crystal	symmetry	system	theory	remark	result
CaMoB4	P6/mmm	-	DFT-PBEsol	-	mean density of states in a window of roughly ±0.2 eV centred on EF 0.211 states/eV per atom; modulus of rigidity (Hill average) 195.7 GPa; VRH Young's modulus 444.6 GPa; elastic tensor component C11 525.0 GPa; elastic tensor component C12 51.97 GPa; elastic tensor component C13 81.15 GPa
Mo6RhCu	Pm-3	-	BLYP	-	mean density of states in a window of roughly ±0.2 eV centred on EF 1.060 states/eV per atom
Rb2NaCaF6	Fm-3m	-	DFT-HSE06	doubtful: a missing or small moment may come from starting with too little spin, or none	mean density of states in a window of roughly ±0.2 eV centred on EF 1.344 states/eV per atom
Cu2HgSnSe2Te2	Fmm2	+0.5% uniaxial strain along [010]	v2-sregTM	-	mean density of states in a window of roughly ±0.2 eV centred on EF 0.091 states/eV per atom
Pd3Zn	Pm-3m	-	mBEEF	doubtful	mean density of states in a window of roughly ±0.2 eV centred on EF 0.975 states/eV per atom
3R-TaS2	R3m	+2% biaxial strain in the (0001) plane	r2SCAN+D3(BJ)	-	mean density of states in a window of roughly ±0.2 eV centred on EF 0.806 states/eV per atom; mean Fermi speed 2.480 10⁵ m/s; ΔE vs. the undeformed cell 13.13 meV/atom; average of the two in-plane principal stresses (tension taken as positive) 5.227 GPa
LaSc2In3	P4/mmm	on the lattice of LaY2In3	DFT (LDA)	-	mean density of states in a window of roughly ±0.2 eV centred on EF 0.745 states/eV per atom
Ni4BP	P4/mmm	-	DFT-HSE06	-	mean density of states in a window of roughly ±0.2 eV centred on EF 0.314 states/eV per atom
Ti2NbPd	Fm-3m	-	DFT-r2SCAN	-	mean density of states in a window of roughly ±0.2 eV centred on EF 1.077 states/eV per atom; mean Fermi speed 2.772 10⁵ m/s; Drude plasma energy ħω_p averaged over directions 4.540 eV; product of resistivity and electron mean free path, averaged over directions 8.461 10⁻¹⁶ Ω m²
FeCuB2	Imm2	-	DFT (LDA)	-	mean density of states in a window of roughly ±0.2 eV centred on EF 0.454 states/eV per atom; mean Fermi speed 3.741 10⁵ m/s
CaNiZn	Imma	on the lattice of CaNiAu	DFT-r2SCAN	-	mean density of states in a window of roughly ±0.2 eV centred on EF 0.644 states/eV per atom; Drude plasma energy ħω_p averaged over directions 4.539 eV; product of resistivity and electron mean free path, averaged over directions 12.10 10⁻¹⁶ Ω m²
HfPtS2	R-3m	-	SOGGA	-	mean density of states in a window of roughly ±0.2 eV centred on EF 0.624 states/eV per atom; mean Fermi speed 4.238 10⁵ m/s